Calculated properties

Task: estimate the HSE06 (relaxed in HSE06) result for Cl on O's site in amorphous InGaZnO4 (cooled at 270 K/ps) (at an O site originally bonded to Zn at 1.87 Å, Zn at 1.98 Å, In at 2.08 Å, In at 2.22 Å, Fermi level at the conduction band minimum, against ½Cl2 and ½O2) (remark: a learned potential made the glass; not checked against measurements; one site in one model; includes a lasting rearrangement of the glass).
Answer: E_f (q = +1) 1.69 eV and E_f (q = -1) 2.18 eV